First-principles data

compound & symmetry & functional & remark & energy of mixing from Al5P2As3 and Al5P2Sb3 in the C2 structure [meV/atom] \\
\hline
ordered AlP0.4Sb0.2As0.4 & C2, No. 5 & hybrid DFT (HSE06) & doubtful: it includes the strain energy of another functional's geometry & 9.609 \\